Computed values

formula	symmetry	system	functional	remark	result
monoclinic Sn2HfF8	C2/m, No. 12	nanosheet, 1 layer	HSE	-	ionization energy 7.29 eV
rhombohedral Sc2IrCo3	R-3m, No. 166	neutral V_Sc, 24-atom cell, from the pure elements	GGA-PBEsol	-	formation energy 3.36 eV
(010) orthorhombic Au7Zn2Ga2 surface	Imm2, No. 44	6.2 Å film	HSE	-	calculated energy gap 0.00 eV
tetragonal Cs3IrO4	I4/mmm, No. 139	Ru_Ir, 1 in 4	r²SCAN	-	net spin magnetisation per cell 7 Bohr magnetons; largest on-site spin moment 0.787 Bohr magnetons
(001) orthorhombic NiCu3 surface	Pmmn, No. 59	8.6 Å film	BEEF-vdW	doubtful: it includes the strain energy of another functional's geometry	surface energy σ 1.44 J m⁻²
monoclinic YScAlInN4	Cm, No. 8	-	SCAN	doubtful: it includes the strain energy of another functional's geometry	formation enthalpy -1.27 eV per atom
Ba3Mg6Pt3Ag2Au	Fmm2	-	GGA-PBEsol	-	average volume per atom 23.6 Å3/atom
orthorhombic SrCaGaSi	Amm2, No. 38	La_Ca, 1 in 7	GGA-PBEsol	doubtful: it relaxed to a cell whose proportions differ from the given one's by over 8%	substitution energy E_sub -0.16 eV